Si in Fd-3m, cleavage on the (210) plane, cut between atomic planes 0.61 Å apart; DFT-r2SCAN; surface broken bond density D<sub>b</sub>: 12.1 per nm²; longitudinal stiffness coefficient C<sub>nnnn</sub> along the plane normal n: 187 GPa